Computed values

Ni<sub>2</sub>MnS<sub>2</sub> in P-3m1
functional: DFT-r2SCAN
density: 5.64 g/cm³
energy above competing phases: 174 meV/atom
cohesive energy: 4.18 eV/atom
states at Fermi level: 0.55 per eV per atom